| crystal | system | theory | remark | result |
|---|---|---|---|---|
| a-HfO2 (6.7 OH/nm²) | reaction Hf(NMe2)4 → HfC8H24N4(H)* (in which the surface's O-H bond parts, with what it took from the surface in brackets; Hf(NMe2)4 = tetrakis(dimethylamido)hafnium) at a full inhibitor layer of 1-hexyne (bound by BuCCH + OH* → C6H9* + H2O; 5.0 per nm²), A = 1.19 nm², P = 10 Pa | transition-state theory on r2SCAN+rVV10 | not checked against measurements; a higher saddle may lie on the way; a product has no bond to the surface, and might desorb; an unconfirmed saddle; one patch of a glass that a learned potential made; the inhibitors move aside, over an unknown barrier; the product can fall back, so it assumes a further step that takes 1 s; with estimated vibrations | log10 of the net rate per site in s⁻¹, ignoring competing reactions (150 °C) -45.3; log10 of the net rate per site in s⁻¹, ignoring competing reactions (250 °C) -40.6; log10 of the net rate per site in s⁻¹, ignoring competing reactions (350 °C) -37.4 |
| bare W(110) | dimethylbis(methylcyclopentadienyl)hafnium adsorbed on a full inhibitor layer of bis(dimethylamino)dimethylsilane (bound by SiMe2(NMe2)2 → SiC4H12N* + C2H6N*; 1.3 per nm²), 1.48 nm² cell | transition-state theory on r2SCAN+rVV10 | not checked against measurements; with estimated vibrations | Arrhenius activation energy of molecular desorption (250 °C) 0.58 eV; log10 of the prefactor of molecular desorption in s⁻¹ (250 °C) 18.4; log10 of the rate constant of molecular desorption in s⁻¹ (150 °C) 11.4; log10 of the rate constant of molecular desorption in s⁻¹ (250 °C) 12.7 |
| bare Cu(111) | reaction RuCpEt(CO)2 → Ru(C5H5)Et(CO)* + CO* (RuCpEt(CO)2 = dicarbonyl(cyclopentadienyl)(ethyl)ruthenium) at a full inhibitor layer of aniline (bound by aniline → C6H6N* + ½ H2; 5.4 per nm²), less one molecule per cell,, 1.48 nm² cell, gas at 10 Pa | transition-state theory on optB88-vdW//r2SCAN+rVV10 | not checked against measurements; a lower path may exist; a surface atom is drawn up, over an unknown barrier; from a constrained structure, not a true saddle; the inhibitors move aside, over an unknown barrier; with estimated vibrations | Arrhenius activation energy of the reaction from the adsorbed state (250 °C) 3.32 eV; log10 of the rate constant of the reaction from the adsorbed state in s⁻¹ (250 °C) -19.7; log10 of the reaction probability per collision (250 °C) -31.5 |
| a-SiO2 (4.1 OH/nm²) | reaction O-[C3H9Si]* + NiCp2 → O-Ni(C5H5)* + [C3H9Si]C5H5 (NiCp2 = bis(cyclopentadienyl)nickel) at a full inhibitor layer of (dimethylamino)trimethylsilane (bound by SiMe3(NMe2) + H* → SiC3H9* + C2H7N; 2.8 per nm²), 1.45 nm² supercell | rev-vdW-DF2//r2SCAN+rVV10 | not checked against measurements; one patch of a glass that a learned potential made; the slab has a lower form | transition-state energy (relative to the separated reactants) 2.88 eV; activation barrier (from the adsorbed state) 3.37 eV; reaction energy (from the separated reactants to the separated products) 1.77 eV |
| Cu2O(100) with 5.6 μ-OH/nm² (a copper native-oxide model) bearing the O-MoF5* product of O-H* + MoF6 → O-MoF5* + HF | reaction MoF5* + H2 → MoHF4* + HF, 1.43 nm² supercell | HSE06-D3(BJ)//r2SCAN+rVV10 | not checked against measurements; its electronic state is in doubt; the precursor's own reaction is doubtful | reaction energy (from the separated reactants to the adsorbed products) 0.90 eV |
| bare TiN(100) | reaction Mo(CO)6 → Mo(CO)5* + CO* at a full inhibitor layer of 1-hexyne (bound by BuCCH → C6H9* + ½ H2; 5.6 per nm²), 1.78 nm² cell, gas at 10 Pa | transition-state theory on optB88-vdW//r2SCAN+rVV10 | not checked against measurements; from a constrained structure, not a true saddle; its electronic state is in doubt; the inhibitors move aside, over an unknown barrier; with estimated vibrations | Arrhenius activation energy of the reaction from the adsorbed state (250 °C) 4.19 eV; log10 of the rate constant of the reaction from the adsorbed state in s⁻¹ (250 °C) -29.8 |
| bare Ru(0001) | reaction imidazole → C3H3N2* + H* (by C-H scission), 1.01 nm² cell, gas at 10 Pa | transition-state theory on rev-vdW-DF2//r2SCAN+rVV10 | this method missed its lab check on sticking probabilities; a lower path may exist | Arrhenius activation energy of the reaction from the adsorbed state (250 °C) 0.31 eV; log10 of the rate constant of the reaction from the adsorbed state in s⁻¹ (250 °C) 10.9; log10 of the reverse rate constant in s⁻¹ (250 °C) 6.2; log10 of the reaction probability per collision (250 °C) 0.0 |
| amorphous Si3N4 with 4.3 NH2 and 4.3 NH per nm² | reaction C2H5S2* + H* → ethanedithiol at a full inhibitor layer of 1,2-ethanedithiol (bound by ethanedithiol + NH2* → C2H5S2* + NH3; 3.4 per nm²), 1.16 nm² cell | optB88-vdW//r2SCAN+rVV10 | r2SCAN+rVV10 missed its lab check on layers' densities and losses; its edge-sharing tetrahedra may be unusually reactive; one patch of a glass that a learned potential made; the adsorbed product is no minimum; the reference surface relaxed to a lower form; the slab has a lower form | reaction energy (to the adsorbed products) 2.74 eV; desorption energy of the gaseous product 0.69 eV |